SiO2(101) surface (α-cristobalite) bearing 4.9 OH/nm² as single silanols, reaction O-Cu(acac)* + H2O → O-Cu(OH)* + Hacac (co-reactant's ligand exchange; following O-H* + Cu(acac)2 → O-Cu(acac)* + Hacac; the grafted Cu is bonded to one O of the surface), 1.63 nm² simulation cell; r2SCAN+rVV10 (remark: the saddle may be that of another motion); Bader charge of reacting Cu (TS) 1.22 e